Calculated properties

We ran PBEsol ΔSCF on r²SCAN+rVV10 geometries on a C atom (in C2H6Al; bonded to 2 H, C and Al) of the adsorbed product of the step O-AlEt2* → O-AlHEt* + CH2=CH2 (earlier: AlEt3 monomer binds at O-H and loses Et as C2H6) on α-cristobalite SiO2(101) slab with single (Q3) silanols at a coverage of 4.9 nm⁻² (coverage = 0.61/nm2) (remark: not checked against measurements; the product may have lower forms) and found that its C 1s BE shift from C bound to 2 H, C and Al in gas-phase TEAl is -0.49 eV.
We ran r²SCAN ΔSCF on r²SCAN+rVV10 geometries on a C atom (in C5CrO5; bonded to O and Cr; C-O 1.15 Å, C-Cr 1.84 Å) of the adsorbed product of the step Cr(CO)6 → Cr(CO)5* + CO on hydroxylated m-HfO2(-111) slab with 2.3 singly coordinated and 2.3 bridge-bonded OH groups per nm² of surface (coverage = 0.76/nm2) (remark: not checked against measurements; the product may have lower forms; less sure, as electrons probably drifted into a level that the hole pulls down) and found that its C 1s binding energy shift relative to C bonded to O and Cr in gas-phase Cr(CO)6 is -1.76 eV and its final-state (core-hole screening) contribution to ΔEB(C 1s), ref. C bonded to O and Cr in gaseous Cr(CO)6 is -1.03 eV.
When a C atom (bonded to 2 C and N) of intact adsorbed aniline on Si0.5Ge0.5(100)-(2×1), with one Cl on each dimer atom (coverage 0.82 per nm²) is calculated with PBEsol ΔSCF on r²SCAN+rVV10 geometries (remark: not checked against measurements; one random arrangement of the alloy), the C 1s core-level shift relative to C bonded to N and 2 C in gas-phase aniline is 0.04 eV.
When a C atom (bonded to 2 H, N and C; one of 2 alike) of intact adsorbed HNEt2 on Ru(0001) with a quarter monolayer of atomic oxygen adsorbed at hcp hollows in a (2×2) arrangement (coverage = 0.99/nm2) is calculated with RPBE ΔSCF on r²SCAN+rVV10 geometries (remark: not checked against measurements), the core-level C 1s binding-energy shift (relative to C bonded to 2 H, N and C in gaseous HNEt2, after adding the adsorbate-free surface's work function) is -0.70 eV.
When a C atom (bonded to 3 H and C; one of 2 alike) of intact adsorbed AlMe2(OiPr) on β-Si3N4(0001) surface with 6.0 OH and 6.0 NH groups per nm² (coverage = 0.67/nm2) is calculated with r²SCAN ΔSCF on r²SCAN+rVV10 geometries (remark: not checked against measurements; the surface is metastable, as it has a lower form), the C 1s CLS (zero at C attached to 3 H and C in gas-phase Me2AlOiPr) is -0.33 eV, the initial-state part of the C 1s shift (relative to C bonded to 3 H and C in gaseous AlMe2(OiPr)) is 0.63 eV and the screening (final-state) part of the C 1s binding-energy shift vs. C bonded to 3 H and C in gas-phase dimethylaluminum isopropoxide is -0.96 eV.
We ran r²SCAN ΔSCF on HSE06 geometries on a C atom (bonded to 3 Si at 1.88 to 1.90 Å and 1 P at 1.89 Å; bonded to the added P; 1.3 Å into the 4H-SiC from the interface at the Si face (0001) of 4H-SiC) at a C dangling bond (backed by three C, a C on a Si site of the top layer) with P in place of the C (charge 0; 0.6 Å into the 4H-SiC from the interface at the Si face (0001) of 4H-SiC) in a stack of SiO2 on 4H-SiC(0001) and (000-1) (model 4) (remark: atoms' shifts narrowly missed their lab check; one small model of the interface) and found that its ΔBE (C 1s, same atom, with defect minus without) is -0.27 eV.
When a complex of a H interstitial and a Ti dopant on a Si site in 4H-SiC (4H polytype, charge +1, on the Si site with 4 C at 1.88 to 1.89 Å, atom: C with 1 H at 1.08 Å and 3 Si at 1.87 Å, 1.1 Å from the defect) is calculated with r²SCAN ΔSCF (remark: such values missed their lab check; it made C-H's shift too negative), the C 1s XPS chemical shift vs. the equivalent site in the defect-free crystal is 0.83 eV and the C 1s core-level shift with respect to the site-averaged pristine bulk value is 0.86 eV.
When a C atom (in C6H18N3Ti; bonded to 3 H and N; one of 6 alike) of the adsorbed product of the step O-H* + Ti(NMe2)4 → O-Ti(NMe2)3* + HNMe2 on hydroxylated hexagonal La2O3(0001), with 10.0 OH per nm² (coverage 0.83 per nm²) is calculated with PBEsol ΔSCF on r²SCAN+rVV10 geometries (remark: not checked against measurements; one of several forms of this termination; the surface is metastable, as it has a lower form; the product may have lower forms; a little less sure, as it converged slowly), the C 1s core-level shift vs. C bonded to 3 H and N in gas-phase Ti(NMe2)4, averaged over 8 such atoms is -1.58 eV.
We ran r²SCAN ΔSCF on r²SCAN+rVV10 geometries on a C atom (in C4H12HfN2; bonded to 3 H and N; one of 4 alike) of the adsorbed product of the step Hf(NMe2)3* → Hf(NMe2)2* + NMe2* (earlier: Hf(NMe2)4 dissociates at its bond to NMe2) on bare a-InGaZnO4 (coverage = 0.86/nm2) (remark: not checked against measurements; one small patch, and a learned potential made the glass; the product may have lower forms) and found that its core-level C 1s binding-energy shift relative to C bonded to 3 H and N in gaseous Hf(NMe2)4, a mean over 8 such atoms is 0.17 eV, its initial-state effect on the C 1s CLBE shift, referenced to C bonded to 3 H and N in Hf(NMe2)4 vapor, mean over 8 such atoms is 1.03 eV and its final-state part of the C 1s binding-energy shift vs. the mean of 8 C atoms bonded to 3 H and N in gas-phase Hf(NMe2)4 is -0.86 eV.
When a C atom (bonded to 3 H and N; one of 8 alike) of intact adsorbed Sn(NMe2)4 on adsorbate-free Cu(111) (coverage = 0.67/nm2) is calculated with RPBE ΔSCF on r²SCAN+rVV10 geometries (remark: not checked against measurements; partly dissociated, with a bond stretched by over 18%; at best metastable, as a reacted form is lower; a charge-transfer final state, so the main line may lie higher), the vacuum-referenced C 1s binding-energy shift (using the adsorbate-free surface work function) relative to C bonded to 3 H and N in gaseous Sn(NMe2)4 is -1.06 eV.
We ran PBEsol ΔSCF on r²SCAN+rVV10 geometries on a C atom (in C4H12NSi; bonded to 3 H and Si, and to Ta of the surface) of reacted SiMe3(NMe2) (split into C4H12NSi (on Ta), CH2 (on Ta) and H (on Ta)) on bare θ-TaN(0001), ending in Ta (coverage 1.12 per nm²) (remark: not checked against measurements; the surface is metastable, as it has a lower form; other products may be lower) and found that its core-level C 1s binding-energy shift (relative to C bonded to 3 H and Si in gaseous SiMe3(NMe2), after adding the adsorbate-free surface's work function) is -0.63 eV.
When a C atom (in a molecule with no bond to the surface; bonded to 2 N) of intact adsorbed 1,3-dimethylimidazol-2-ylidene on (2×1)-reconstructed Si(100) surface with one Si–OH and one Si–H per dimer, all Si–OH on the same side of the row (coverage = 0.85/nm2) is calculated with HSE06 ΔSCF on r²SCAN+rVV10 geometries (remark: not checked against measurements; the surface is metastable, as it has a lower form; at best metastable, as a reacted form is lower; less sure, as electrons probably drifted into a level that the hole pulls down), the ΔEB(C 1s) relative to C bonded to 2 N in gas-phase IMe is 0.35 eV.
When a C atom (in C4H10N; bonded to 2 H, N and C; one of 2 alike) of reacted Ta(NtBu)(NEt2)3 (split into C12H29N3Ta (on Si and Ti) and C4H10N (on Si and Ti)) on bare C54-TiSi2(001) (coverage 0.64 per nm²) is calculated with r²SCAN ΔSCF on r²SCAN+rVV10 geometries (remark: not checked against measurements; the thin slab distorts; the surface is metastable, as it has a lower form; other products may be lower), the core-level C 1s binding-energy shift (relative to C bonded to 2 H, N and C in gaseous Ta(NtBu)(NEt2)3, a mean over 6 such atoms, after adding the adsorbate-free surface's work function) is -1.32 eV, the initial-state part of the C 1s shift (relative to C bonded to 2 H, N and C in gaseous Ta(NtBu)(NEt2)3, a mean over 6 such atoms, after adding the adsorbate-free surface's work function) is 0.59 eV and the final-state (screening) part of the C 1s shift (relative to C bonded to 2 H, N and C in gaseous Ta(NtBu)(NEt2)3, a mean over 6 such atoms, after adding the adsorbate-free surface's work function) is -1.91 eV.
We ran CCSD(T) with a fixed core hole on r²SCAN+rVV10 geometries on a C atom (bonded to 3 C; one of 2 alike) of gaseous 2,3-dimethyl-1,3-butadiene (dmbd) (molecule in vacuo) and found that its ΔBE(C 1s) vs. gas-phase CH4 (reference C bonded to 4 H) is -0.18 eV.
When a C atom (in C2H5O; bonded to 2 H, O and C) of the adsorbed product of the step OH* + EtOH → OEt* + H2O on hydroxylated β-Ga2O3(010), with 5.8 terminal OH and 5.8 bridging OH per nm² (coverage 0.73 per nm²) is calculated with r²SCAN ΔSCF on r²SCAN+rVV10 geometries (remark: not checked against measurements; the product may have lower forms), the ΔEB C 1s (ref. C bonded to 2 H, O and C in gaseous EtOH) is -1.42 eV, the initial-state part of the C 1s shift (relative to C bonded to 2 H, O and C in gaseous EtOH) is 0.00 eV and the final-state (screening) part of the C 1s shift (relative to C bonded to 2 H, O and C in gaseous EtOH) is -1.42 eV.
We ran PBEsol ΔSCF on r²SCAN+rVV10 geometries on a C atom (bonded to H and 2 C, and to Ni of the surface) of intact adsorbed CpH on clean NiSi(010) (Pnma setting, b the shortest axis) (coverage = 0.89/nm2) (remark: not checked against measurements; the thin slab distorts; the surface is metastable, as it has a lower form) and found that its core-level C 1s binding-energy shift (relative to C bonded to H and 2 C in gaseous CpH, 1.35 and 1.46 Å from its heavy neighbours, after adding the adsorbate-free surface's work function) is -1.32 eV.
When a C atom (in CO2; bonded to 2 O, and to N of the surface) of reacted CO2 (turned into CH2NO2 (with NH2 from the slab, on Al)) on (3NH2 + NH3)/AlN(0001) with one adsorbate on each top-layer Al (coverage = 1.00/nm2) is calculated with HSE06 ΔSCF on r²SCAN+rVV10 geometries (remark: not checked against measurements; the slab has an unscreened polarization field; other products may be lower; less sure, as electrons probably drifted into a level that the hole pulls down), the ΔBE(C 1s) vs. gas-phase CO2 (reference C bonded to 2 O) is -4.20 eV.
When a C atom (bonded to 3 H and C; one of 4 alike) of intact adsorbed Hf(NEtMe)4 on adsorbate-free Al(111) (coverage = 0.69/nm2) is calculated with r²SCAN ΔSCF on r²SCAN+rVV10 geometries (remark: not checked against measurements; the hole is probably overscreened in this small cell; a charge-transfer final state, so the main line may lie higher), the core-level C 1s binding-energy shift (relative to C bonded to 3 H and C in gaseous Hf(NEtMe)4, after adding the adsorbate-free surface's work function) is -0.43 eV and the final-state (screening) part of the C 1s shift (relative to C bonded to 3 H and C in gaseous Hf(NEtMe)4, after adding the adsorbate-free surface's work function) is -1.49 eV.
When a C atom (bonded to H, 2 C and Ru; one of 3 alike) of intact adsorbed (benzene)(1,3-cyclohexadiene)ruthenium on adsorbate-free Mo(110) (coverage = 0.89/nm2) is calculated with r²SCAN ΔSCF on r²SCAN+rVV10 geometries (remark: not checked against measurements; partly dissociated, with a bond stretched by over 18%; a charge-transfer final state, so the main line may lie higher), the core-level C 1s binding-energy shift (relative to C bonded to H, 2 C and Ru in gaseous Ru(C6H6)(chd), a weighted mean over 8 such atoms, after adding the adsorbate-free surface's work function) is -0.73 eV and the final-state (screening) part of the C 1s shift (relative to C bonded to H, 2 C and Ru in gaseous Ru(C6H6)(chd), a weighted mean over 8 such atoms, after adding the adsorbate-free surface's work function) is -2.46 eV.
When a C atom (bonded to 3 H and Si; one of 2 alike) of intact adsorbed SiMe2(NMe2)2 on bare Pd(111) (coverage 0.95 per nm²) is calculated with r²SCAN ΔSCF on r²SCAN+rVV10 geometries (remark: not checked against measurements), the vacuum-referenced C 1s binding-energy shift (work function of the adsorbate-free surface added) vs. gas-phase SiMe2(NMe2)2 (C bonded to 3 H and Si) is -0.07 eV, the initial-state part of the C 1s shift (relative to C bonded to 3 H and Si in gaseous SiMe2(NMe2)2, after adding the adsorbate-free surface's work function) is 2.04 eV and the final-state (screening) part of the C 1s shift (relative to C bonded to 3 H and Si in gaseous SiMe2(NMe2)2, after adding the adsorbate-free surface's work function) is -2.11 eV.
We ran PBEsol ΔSCF on r²SCAN+rVV10 geometries on a C atom (bonded to H, 2 C and Ru; C-C 1.42 to 1.52 Å, C-Ru 2.23 Å; one of 2 alike) of intact adsorbed RuCp2 on bare (10-10) face of GaN (coverage = 1.01/nm2) (remark: not checked against measurements; partly dissociated, with a bond stretched by over 18%) and found that its core-level C 1s binding-energy shift (relative to C bonded to H, 2 C and Ru in gaseous RuCp2) is -1.20 eV.
We ran r²SCAN ΔSCF on r²SCAN+rVV10 geometries on a C atom (in C6H18N3Ti; bonded to 3 H and N; one of 6 alike) of the adsorbed product of the step Ti(NMe2)4 → Ti(NMe2)3* + NMe2* on adsorbate-free W(110) (coverage = 0.88/nm2) (remark: not checked against measurements; the product may have lower forms) and found that its core-level C 1s binding-energy shift (relative to C bonded to 3 H and N in gaseous Ti(NMe2)4, a mean over 8 such atoms, after adding the adsorbate-free surface's work function) is -0.64 eV, its initial-state part of the C 1s shift (relative to C bonded to 3 H and N in gaseous Ti(NMe2)4, a mean over 8 such atoms, after adding the adsorbate-free surface's work function) is 1.55 eV and its final-state (screening) part of the C 1s shift (relative to C bonded to 3 H and N in gaseous Ti(NMe2)4, a mean over 8 such atoms, after adding the adsorbate-free surface's work function) is -2.19 eV.
We ran PBEsol ΔSCF on r²SCAN+rVV10 geometries on a C atom (in C2H6N; bonded to 3 H and N; C-N 1.43 Å) of reacted Zr(NMe2)4 (split into C6H18N3Zr (on O and Zr) and C2H6N (on Zr)) on clean monoclinic ZrO2(-111) surface (coverage = 0.75/nm2) (remark: not checked against measurements; other products may be lower) and found that its ΔEB(C 1s) referenced to the mean of 8 C atoms bonded to 3 H and N in gas-phase TDMAZ is -0.55 eV.
When a C atom (bonded to H and 2 O) of intact adsorbed HCOOH on fluorinated wurtzite-phase ZnO(10-10) carrying 11.9 F/nm² (coverage = 0.75/nm2) is calculated with r²SCAN ΔSCF on r²SCAN+rVV10 geometries (remark: not checked against measurements; the surface is metastable, as it has a lower form; at best metastable, as a reacted form is lower; less sure, as electrons probably drifted into a level that the hole pulls down), the C 1s CLS (ref. C bonded to H and 2 O in HCOOH gas) is -0.14 eV and the final-state relaxation contribution to the C 1s core-level binding-energy shift vs. gaseous HCOOH (C bonded to H and 2 O) is -1.95 eV.
When a C atom (in C6H5CoO; bonded to H, 2 C and Co; one of 5 alike) of the adsorbed product of the step CoCp(CO)2 → Co(C5H5)(CO)* + CO* on adsorbate-free Ni(111) (coverage = 1.20/nm2) is calculated with r²SCAN ΔSCF on r²SCAN+rVV10 geometries (remark: not checked against measurements; the product may have lower forms), the core-level C 1s binding-energy shift (relative to C bonded to H, 2 C and Co in gaseous CoCp(CO)2, after adding the adsorbate-free surface's work function) is -1.96 eV, the initial-state part of the C 1s shift (relative to C bonded to H, 2 C and Co in gaseous CoCp(CO)2, after adding the adsorbate-free surface's work function) is 0.38 eV and the final-state (screening) part of the C 1s shift (relative to C bonded to H, 2 C and Co in gaseous CoCp(CO)2, after adding the adsorbate-free surface's work function) is -2.34 eV.